crystal; space group; method; result; observed
orthorhombic CsMn2SbBr2; P222; r²SCAN; "density 4.51 g/cm³; energy above competing phases 73 meV/atom; cohesive energy 3.08 eV/atom"; -
rh-In2O3; -; r²SCAN+U; density 7.23 g/cm³; density = 7.311 g/cm³ (hexagonal)
Sc3MgPtP5; P-3m1; r²SCAN+rVV10; "density 4.63 g/cm³; energy above competing phases 99 meV/atom; cohesive energy 5.08 eV/atom; states at Fermi level 0.17 per eV per atom"; -
trigonal PtAlNbO6; P312; r²SCAN; "density 7.40 g/cm³; energy above competing phases 147 meV/atom; cohesive energy 5.76 eV/atom"; -